DFT results

DFT (r2SCAN) gives CaCePa<sub>2</sub>O<sub>8</sub> [I-4m2] a compression modulus of 196 GPa. DFT (r2SCAN) gives Ba5Rh2Zn5 [C2/m] a compression modulus of 25 GPa. r2SCAN+rVV10 predicts that C₁₅H₁₇AgN₂O₂S [P-1, no. 2] has a compression modulus of 13 GPa. DFT (r2SCAN) gives Sr<sub>2</sub>Pt<sub>3</sub>AuSi<sub>4</sub> [P-4m2] a compression modulus of 122 GPa. DFT (r2SCAN) predicts that Zr<sub>2</sub>NiPtCu<sub>2</sub>In<sub>2</sub> [P-4m2] has a compression modulus of 148 GPa. DFT (r2SCAN) predicts that Al<sub>2</sub>Hf<sub>5</sub>N<sub>3</sub> [R-3m] has a compression modulus of 181 GPa. DFT (r2SCAN) predicts that La<sub>3</sub>Co<sub>2</sub>Ge<sub>7</sub> [Cmmm] has a compression modulus of 90 GPa. DFT (r2SCAN) predicts that DyWB<sub>4</sub> [Pbam] has a compression modulus of 232 GPa. DFT (r2SCAN) predicts that LuGaO3 [P63/mmc] has a compression modulus of 192 GPa. r2SCAN+U gives V2(PO4)(P2O7) [P-1] a compression modulus of 87 GPa. DFT (r2SCAN) gives Y<sub>3</sub>Ni<sub>2</sub>Ge<sub>4</sub> [C2/m] a compression modulus of 99 GPa. DFT (r2SCAN) gives VAlGe [P4/nmm] a compression modulus of 131 GPa. DFT (r2SCAN) gives Fe<sub>4</sub>PdPt<sub>3</sub> [Pmmm] a compression modulus of 207 GPa. DFT (r2SCAN) predicts that Y<sub>3</sub>Mg<sub>3</sub>PtCu<sub>2</sub> [P-62m] has a compression modulus of 69 GPa. DFT (r2SCAN) predicts that Ti2TaRu5B2 [P4/mbm] has a compression modulus of 273 GPa. DFT (r2SCAN) gives Sc3Mg4Al [Immm] a compression modulus of 53 GPa. r2SCAN+rVV10 gives 1T-PtSe2 [P-3m1] a compression modulus of 46 GPa. r2SCAN+U predicts that LiAc<sub>3</sub>Cr<sub>2</sub>O<sub>9</sub> [C2] has a compression modulus of 161 GPa. DFT (r2SCAN) predicts that Ba<sub>2</sub>Au<sub>3</sub>Sn<sub>4</sub>As [P-4m2] has a compression modulus of 62 GPa. DFT (r2SCAN) predicts that Ca<sub>3</sub>IrO<sub>6</sub> [P2<sub>1</sub>/c] has a compression modulus of 130 GPa. DFT (r2SCAN) gives NbGaSb [P4/nmm] a compression modulus of 126 GPa. r2SCAN+rVV10 gives Ba<sub>2</sub>AuP [R-3m] a compression modulus of 30 GPa. DFT (r2SCAN) predicts that MnCo<sub>2</sub>Al<sub>3</sub> [P4/mmm] has a compression modulus of 130 GPa. DFT (r2SCAN) gives LuNi<sub>4</sub>As<sub>2</sub> [P4<sub>2</sub>/mnm] a compression modulus of 166 GPa.